DFT results

* InSbS₃ in C2/m: HSE06+D3 unit-cell edge length a 19.20 angstrom, b 3.975 angstrom, cell parameter along the c axis 6.443 angstrom, D_calc 4.505 g/cm^3, average nearest-neighbor distance ⟨dNN⟩ 2.519 angstrom, β (conventional cell) 93.75 degrees
* Ga₆TeSe₂S₃ in P3m1, Hg substitutional on Ga (site 3 of 6), 1-in-18 replacement: r²SCAN+D3(BJ) unit-cell edge length a 3.746 angstrom, cell parameter along the c axis 23.59 angstrom, average of the 4 shortest interatomic distances from the doping site 2.574 angstrom, lattice volume change on a per-atom basis 0.124 %
* TiNaCsO₃ in Cmcm, Se substitutional on O (6-fold site), 1-in-24 replacement: HSE06 hybrid DFT unit-cell edge length a 5.995 angstrom, b 12.74 angstrom, cell parameter along the c axis 5.570 angstrom, average distance from the impurity site to its closest neighbour 2.423 angstrom, lattice volume change on a per-atom basis 11.15 %
* Al₄PdIr₂La in R3̄m: r2SCAN meta-GGA unit-cell edge length a 4.235 angstrom, cell parameter along the c axis 27.26 angstrom, D_calc 8.679 g/cm^3, average nearest-neighbor distance ⟨dNN⟩ 2.617 angstrom, minimum interatomic distance 2.507 angstrom